Computed values

| crystal | space group | system | method | remark | result |
|---|---|---|---|---|---|
| orthorhombic Mo1 Si8 Ta2 W1 | Cmm2 | Nb incorporated on the Ta sublattice (site 1 of 2), 25% Nb | r²SCAN+rVV10 | - | near-Fermi-level density of states (DOS, window half-width ≈ 0.4 eV) 0.231 states/eV per atom |
| monoclinic C5 Ge1 Si4 Sn2 | Pm | neutral missing Si atom (site 4 of 4), 24-atom cell, from the pure elements | PET-OMat-S (machine-learned potential) | - | formation enthalpy 6.2 eV |
| trigonal ordered Sn0.5Ge0.5(11-20) surface | P3m1 | 8.6 Å film, hydrogen-capped | PBE+D3 | - | theoretical Eg^dir 0.547 eV |
| hexagonal ordered In0.5Ga0.5Se | P63mc | under -1.5% of biaxial strain in the (0001) plane | LDA | - | theoretical largest energy gap near the Fermi level 0.513 eV; theoretical gap between the highest occupied and lowest unoccupied levels 0.513 eV |
| monoclinic Mo5 W2(110) surface | C2/m | 8.7 Å film | PBE | - | theoretical VBM–CBM gap 0.0 eV |
| CsCl-type YZn | - | - | rSCAN | - | near-Fermi-level density of states (DOS, window half-width ≈ 0.4 eV) 0.796 states/eV per atom |
| tetragonal C1 Hf4 P4(100) surface | I4/mmm | 6.8 Å film | PET-OMat-S+D3(BJ) (machine-learned potential) | - | E_surf 1.1 J m⁻² |
| hexagonal Co1 Fe1(11-20) surface | P-6m2 | 7.3 Å film | PBE | doubtful | near-Fermi-level density of states (DOS, window half-width ≈ 0.2 eV) 2.463 states/eV per atom |